Simulation summary

| compound | system | theory | closest Cu-Mo approach [angstrom] | Bader charge of the Cu solute [e] | expansion normal to the boundary relative to the clean boundary [angstrom] |
|---|---|---|---|---|---|
| Cu at the Σ3 (110) twist grain boundary in bcc Mo | substituting for Mo, 1.19 solute atoms per nm² | r²SCAN | 2.67 | -0.41 | -0.03 |